[r2SCAN+rVV10] free-standing (101) slab of polar orthorhombic (Pca21) HfO2 with 8 cation layers, polar axis [001], coverage of 2 H2O per 36 Å² on each face, with 1 H⁺ per 36 Å² shifted from the positive face to the negative face (remark: not checked against measurements): surface stress f along the 5.01 Å cell axis (f > 0 for tension) = -0.53 N/m, tension-positive surface stress at right angles to the cell's 5.01 Å side = 2.17 N/m, shear surface stress along the 5.01 Å cell edge (absolute value) = 0.39 N/m